Calculated properties

## H-terminated Ge(100)-(2×1) (one H per dimer atom), surface Ge atom (bonded to H and 2 Ge, and to O of the adsorbate; 0.1 Å above the adsorbate-free surface's top heavy atom; one of 2 alike) beside reacted O2 (inserted into a surface Ge-Ge bond), adsorbate coverage of 0.78 per nm²
PBEsol ΔSCF on r²SCAN+rVV10 geometries results
remark: a 3p hole stands in for the 3d one; other products may be lower
Ge 3d5/2 binding energy (referenced to the vacuum level of the adsorbate-free surface, calibrated to one measured line): 34.30 eV
binding energy offset of the germanium 3d5/2 photoemission peak from the substrate's own peak: 0.60 eV